First-principles data

diamond cubic Si in Fd-3m, Pt on Si's site, charge -1, spin 1/2, about C1 symmetry, nucleus: Si with 1 Pt at 2.31 Å and 3 Si at 2.31 to 2.41 Å, 2.31 Å from the atom with the most spin
functional: r2SCAN on HSE06 geometries
remark: not the lowest state that a search found; the ground state is unsure; rough, as it's sensitive to the k-mesh; the isotropic part lacks core polarization
isotropic hyperfine constant a(²⁹Si): 34.5 MHz
anisotropic ²⁹Si hyperfine constant b (A∥ = a + 2b): 2.68 MHz